Computed values

Q: What does r2SCAN+rVV10 give for a Ru atom (in O4Ru; bonded to 4 O, and to Si and 2 Ti of the surface) of reacted RuO4 (split into O3Ru (on Si and Ti) and O (on Si and Ti)) on bare C54-phase TiSi2(001) (coverage 0.64 per nm²) (remark: the thin slab distorts; the surface is metastable, as it has a lower form; other products may be lower)?
A: The shortest Ru-O bond distance is 2.01 Å, the largest bonded Ru–O distance is 2.16 Å, the d(Ru–Si_surf) is 2.36 Å, the shortest Ru–Ti_surf bond distance is 2.52 Å, the length of the longest bond from ruthenium to surface titanium is 3.43 Å and the vertical distance above the highest heavy atom of the adsorbate-free surface is 1.0 Å.

Task: estimate the harmonic transition-state theory on r2SCAN+rVV10//rev-vdW-DF2 result for CH3C(C)CH(ads) → CH3CCH(ads) + C(ads) on mixed-terminated (Al/Sc) Al3Sc(111) (remark: the same calculation in rev-vdW-DF2 missed its lab check on barriers).
Answer: log10 kf(200 °C) in s⁻¹ -2.2, log10 kf(300 °C) in s⁻¹ 0.4 and log10 kf(400 °C) in s⁻¹ 2.2

Q: What does PBEsol give for GaN (wurtzite), Mg content 8.33% and Ti content 8.33% of cation sites ((0001) film at -2% biaxial strain, one quasi-random Ga40Mg4Ti4N48 cell, single domain) (remark: not checked against measurements)?
A: The stiffness matrix element C11 is 340 GPa, the stiffness matrix element C12 is 154 GPa, the stiffness matrix element C13 is 109 GPa, the stiffness matrix element C33 is 364 GPa and the stiffness matrix element C44 is 76 GPa.

Task: estimate the LC-ωPBE-D3(BJ)/SMD//B3LYP-D4 result for the aqueous cleavage of the Ga-P bond of Ga(OH)2(H2O)-PH2 (a cluster model of GaP) by HCl (3 further explicit waters, etchant at 1 mol/L, its parts already together, a path on which the metal first binds the new group) (remark: this method missed its lab check; the vibrations don't confirm a saddle; includes the metal's uptake of water; the metal may hold too few waters).
Answer: relative Gibbs energy of TS1 (Ga-Cl formation, 25 °C, separated reactants taken as zero) -9.0 kJ/mol

Task: estimate the PBEsol on rescaled r2SCAN geometries (VASP) result for Ge replacing In at the coherent twin interface with (111) twin plane in InP (space group F-43m) (a rotation twin, charge +1) (remark: not checked against measurements; uncertain by about 0.005 eV from the potential step across the fault).
Answer: dopant segregation energy at the site closest to the fault plane, taken from the side of the polar fault with the lower dopant energy, negative values meaning segregation is favored 0.026 eV and minimum segregation energy over sites near the planar fault, for the side of the polar fault on which the defect has the lower energy, negative if bound to the fault -0.005 eV

Q: What does LDA + Kubo-Greenwood on PBEsol geometries give for amorphous-phase Ru35Al65 (melt-quenched, atoms at rest) (remark: the same calculation in r2SCAN missed its lab check on glasses; the true value may be far higher, owing to localization; one sample is partly crystalline; a learned potential made the glass)?
A: The electrical resistivity in the T → 0 limit is 320 uOhm cm.

Q: What does LAK on r2SCAN geometries give for an In atom (bonded to 5 O; 2.29 Å from the defect) at an O vacancy (charge +2; the missing O was bonded to 1 In, 1 Ga and 1 Zn; nearest metals Zn at 1.7 Å, In at 2.3 Å, Ga at 2.3 Å, Ga at 3.3 Å and Zn at 3.5 Å) in amorphous InGaZnO4 of low density (4.75 g/cm³) (remark: such values missed their lab check, which had only other elements; a learned potential made the glass)?
A: The ¹¹⁵In NQCC (C_Q) is 290 MHz.

Q: What does r2SCAN give for Sn at the Al position (Sn_Al) in α-Al2O3 (space group R-3c) (charge +1) (remark: such values missed their lab check, which had only other elements)?
A: The defect-induced change in the 2p binding energy of one aluminum atom 2.8 Å from the center of the defect (initial-state model, relative to the perfect crystal) is 0.63 eV, the Al 2p ΔBE (initial state, defective minus perfect crystal, 3-atom average at 2.9 Å from the defect center) is 0.51 eV and the Al 2p ΔBE (initial state, defective minus perfect crystal, 2-atom average at 3.3 Å from the defect center) is 0.36 eV.

Task: estimate the HSE06 ΔSCF on r2SCAN geometries result for the metal atom (of those within 4 Å) whose 1s level changes most at interstitial H (charge +1) in amorphous phase of In-Ga-Zn-O with 5:1:3 cation stoichiometry (remark: not checked against measurements; a learned potential made the glass; without the cell's charged background, about 0.2 eV higher per unit of positive charge; some sites aren't minima in HSE06; some sites include a lasting rearrangement of the glass).
Answer: site-averaged Zn 2p CLS (6 Zn sites, site BE minus mean Zn BE in the defect-free film) 0.11 eV, lowest Zn 2p binding energy shift among 6 Zn sites with respect to the Zn average in the defect-free film -0.20 eV and XPS binding-energy shift of Zn 2p from the zinc average in the defect-free film (highest value among 6 sites where the probed atom is Zn) 0.27 eV

Q: What does B2GP-PLYP-D3(BJ)//ωB97X-D3(BJ) give for the gas-phase dissociative electron attachment e⁻ + Si(nPr)(OMe) → Si(OMe) + nPr⁻ (remark: not checked against measurements)?
A: The thermochemical threshold at 0 K is 3.03 eV.

Task: estimate the DD-RSH-CAM + a hydrogenic model with r2SCAN's band mass result for O at the N position (O_N) in wurtzite InN (space group P63mc) (remark: an unsure finite-size correction; this method missed its lab check).
Answer: (+1/0) donor level above the valence band 0.68 eV and (+1/0) donor level below the conduction band 0.00 eV

Task: estimate the rev-vdW-DF2 result for nickel (111) substrate carrying an adsorbed layer of atomic oxygen (0.85 nm² cell).
Answer: work function at a coverage of 15.3 per nm² 7.01 eV, adsorbate Bader charge, averaged over the adlayer, at 15.3 adsorbates/nm² -0.69 e, work function at a coverage of 16.5 per nm² 7.08 eV and adsorbate Bader charge, averaged over the adlayer, at 16.5 adsorbates/nm² -0.67 e